Simulation summary

[HSE06 hybrid DFT] α-Al₂O₃ (R3̄c), S_O, neutral: on-site force constant of S (softest direction) = 13.0 eV/Å², on-site force constant of S (intermediate direction) = 29.6 eV/Å², on-site force constant of S (stiffest direction) = 40.4 eV/Å²
[transition-state theory with Eckart tunneling on PBE0-D3(BJ)//ωB97X-D3(BJ)] the gas-phase abstraction Ru(chd)(CO)3 + NH2 → Ru(cyclo[CH2CHCHCHCHCH])(CO)3 + NH3, chd: 1,3-cyclohexadiene (remark: not checked against measurements): log10 of the rate constant in cm³ molecule⁻¹ s⁻¹ (100 °C, high-pressure limit) = -13.3, log10 of the rate constant in cm³ molecule⁻¹ s⁻¹ (200 °C, high-pressure limit) = -13.2, log10 of the rate constant in cm³ molecule⁻¹ s⁻¹ (300 °C, high-pressure limit) = -13.1, log10 of the rate constant in cm³ molecule⁻¹ s⁻¹ (400 °C, high-pressure limit) = -13.1